Q: What does WC give for a (001) film of CaZnSn (about 8 Å thick (on the ordered crystal's own axes))?
A: The density of states within about 0.2 eV of the Fermi level is 0.280 states/eV per atom.

Q: What does optB88-vdW give for the (10-10) surface of Sc2TiZn6 (P6/mmm) (19.2 Å film)?
A: The density of states within about 0.2 eV of the Fermi level is 0.826 states/eV per atom, the spin polarisation near the Fermi level is -2.54 % and the largest spin moment on one atom is 0.616 μB.

Q: What does r2SCAN+D3(BJ) give for a 2D slab of monoclinic Nb₂MoSe₆ (C2/m) (2-layer)?
A: The density of states within about 0.2 eV of the Fermi level is 0.278 states/eV per atom.

Q: What does r²SCAN give for a (112̄0) slab of hexagonal SrRhAs (P6₃/mmc) (film 6.2 angstroms in thickness)?
A: The density of states within about 0.2 eV of the Fermi level is 0.581 states/eV per atom.

Task: estimate the HSE03+SOC result for a (110) slab of tetragonal CaMgLa₂ (P4/mmm) (film 8.5 angstroms in thickness).
Answer: density of states within about 0.2 eV of the Fermi level 0.756 states/eV per atom

Q: What does DFT-LDA give for a (100) film of Ru4Ni3 (about 8 Å thick ({221} on the underlying cubic axes), with Rh for the outermost Ru)?
A: The density of states within about 0.2 eV of the Fermi level is 1.510 states/eV per atom.

Q: What does HSE give for the (100) surface of HfZrNb2Sn2 (I4mm) (4.0 Å film)?
A: The density of states within about 0.2 eV of the Fermi level is 0.986 states/eV per atom.

Task: estimate the optB88-vdW result for a (010) slab of orthorhombic La₂IrPd (Amm2) (film 5.9 angstroms in thickness).
Answer: density of states within about 0.2 eV of the Fermi level 0.632 states/eV per atom

Task: estimate the r2SCAN-L result for a (001) slab of orthorhombic MgZrRh (Pnma) (film 16.3 angstroms in thickness).
Answer: density of states within about 0.2 eV of the Fermi level 0.707 states/eV per atom

Task: estimate the GGA-PBEsol result for a (112̄0) slab of trigonal CoNiCuAl₂ (P3m1) (film 3.9 angstroms in thickness).
Answer: density of states within about 0.2 eV of the Fermi level 0.740 states/eV per atom

Task: estimate the HSE result for a slab model of the (010) surface of Sc₅HfZn₆ (roughly 14 Å in thickness, a {110} face of the cubic parent, outermost scandium substituted with lutetium).
Answer: density of states within about 0.2 eV of the Fermi level 0.720 states/eV per atom

Q: What does optB88-vdW give for a (001) slab of monoclinic Sc₄FeTe (C2/c) (film 10.1 angstroms in thickness)?
A: The density of states within about 0.2 eV of the Fermi level is 1.054 states/eV per atom.

Task: estimate the vdW-DF-C09 result for tetragonal HfZn₈ (I4/mmm).
Answer: density of states within about 0.2 eV of the Fermi level 0.331 states/eV per atom

Q: What does HSE give for a (110) slab of tetragonal NbRh₂Al (P4/mmm) (film 6.1 angstroms in thickness)?
A: The density of states within about 0.2 eV of the Fermi level is 0.425 states/eV per atom.

Task: estimate the BEEF-vdW result for tetragonal MgMnSi (P4/nmm).
Answer: density of states within about 0.2 eV of the Fermi level 0.530 states/eV per atom, spin polarisation near the Fermi level -13.02 % and largest spin moment on one atom 1.871 μB

Q: What does r2SCAN+SOC give for tetragonal Sc₅ZrRh₄ (P4/mmm)?
A: The density of states within about 0.2 eV of the Fermi level is 0.623 states/eV per atom.